monoclinic Ga₂Cu₄Ba₃ (space group C2/m, #12) / r2SCAN / unscreened free-carrier plasma energy ħω_p 2.96 eV / unscreened plasma energy (minimum over polarisation directions) 1.59 eV / first (lowest) plasmon energy 9.38 eV / localized surface plasmon resonance quality factor −ε_1/ε_2 at 633 nm 0.37 / solar absorptance of an opaque sample 42 % / daylight transmission at 10 nm thickness 37 %
tetragonal CuTl₂RbBr₅ (space group I4cm, #108) / r²SCAN+U+rVV10 / formation energy per atom -1.0 eV per atom
trigonal PaHgLiCl₆ (space group P3̄1c, #163) / HSE06 / calculated min. direct gap 2.02 eV / calculated band gap with SOC 1.86 eV / calculated E_g^dir (with SOC) 1.86 eV
triclinic Mo₂WTa₂Ti₄ (space group P1̄, #2) / r2SCAN / width of the hyperbolic region 0.00 eV / average interband dielectric loss factor ε″ over the 800–2500 nm band 58